Calculated properties

| formula | symmetry | case | functional | remark | result |
|---|---|---|---|---|---|
| BaNi2Ge | R-3m | Ag substituting for Ni, 1 in 16 | r2SCAN | - | lattice parameter along the a axis 4.153 Å; lattice parameter c 16.71 Å; avg. dopant–NN distance (6 neighbors) 2.603 Å; lattice volume change on a per-atom basis 1.694 % |
| Ca2GaIr2Si | P4mm, tetragonal | neutral iridium antisite on the calcium site (8-fold site), 24-atom supercell, elemental reference states | OFR2 | doubtful: it includes the strain energy of another functional's geometry | formation energy 2.8 eV |